DFT results

compound & case & functional & remark & result \\
\hline
diamond cubic Si & pair made of a substitutional Al atom and an interstitial Co atom, most stable geometry for each charge state & r²SCAN & - & relaxation volume (charge 0) 6.4 Å³; slope of the formation energy with tensile biaxial strain in the (001) plane (charge 0) -49 meV/%; slope of the formation energy with tensile strain under uniaxial stress along [110] (charge 0, minimum over orientations) -33 meV/%; slope of the formation energy with tensile strain under uniaxial stress along [110] (charge 0, maximum over orientations) -13 meV/% \\
process CF$_2$ClI(g) + e⁻ → CFClI(g) + F⁺(g) + 2e⁻ & - & PBE0-D3(BJ)//ωB97X-D3(BJ) & - & thermochemical threshold energy at 0 K 22.08 eV \\
amorphous In-Zn oxide (In:Zn = 1:3) & O atom (bonded to 1 In and 3 Zn; 3.12 Å from the defect) at an O vacancy (charge 0; the missing O was bonded to 1 In and 3 Zn; nearest metals In at 1.7 Å, Zn at 1.8 Å, Zn at 1.9 Å, Zn at 2.3 Å and Zn at 3.4 Å) & r²SCAN & such values missed their lab check; a learned potential made the glass; the sign means little, as η is near 1 & quadrupole coupling C_Q of ¹⁷O 1.56 MHz; field-gradient asymmetry η 0.91 \\
acetylacetone (enol) adsorbed on α-quartz SiO2(0001) with 9.7 geminal silanols per nm² & 0.70 intact molecules per nm² & r²SCAN+rVV10 & - & net Bader charge on the adsorbate 0.05 e; vacuum level shift on adsorption -0.68 eV \\
pair of neutral P and Os atoms in vacuum & state: lowest found, energy reference: free atoms & scalar-relativistic CCSD(T) & not checked against measurements; lacks spin-orbit coupling, which matters here & interaction energy (0.9 Å apart) 196.3 eV; interaction energy (1 Å apart) 121.3 eV; interaction energy (1.1 Å apart) 74.53 eV; interaction energy (1.2 Å apart) 45.74 eV; interaction energy (1.3 Å apart) 27.59 eV; interaction energy (1.4 Å apart) 15.20 eV \\
[Ru(C$_3$H$_{10}$N$_2$)(H$_2$O)$_4$]³⁺ complex in water & octahedral, doublet, ligand bound by 2 amine N; ligand, in any protonation state: 1,3-diaminopropane & ωB97M-V/SMD//B3LYP-D4 with no outer waters & - & intrinsic atomic orbital charge on Ru 1.33 e; intrinsic atomic orbital charge on the 1,3-diaminopropane ligand 0.75 e; mean intrinsic atomic orbital charge per water ligand 0.23 e; intrinsic atomic orbital charge on the most positive H 0.458 e; spin population on Ru 0.96 \\
single Cl adatom on a clean TiN(111) slab terminated by Ti & - & rev-vdW-DF2 & the program warned about an electronic state & distance to the nearest Ti atom (at its lowest site) 2.50 Å; height above the clean surface's outermost atom (at its lowest site) 1.80 Å; Bader charge (at its lowest site) -0.78 e; magnitude of its Hirshfeld spin moment (at its lowest site) 0.07 μB \\
gaseous Ru(C6H6)(chd)⁺ & doublet, cation of: (benzene)(1,3-cyclohexadiene)ruthenium & ωB97X-D3(BJ) & - & zero-point energy 6.280 eV \\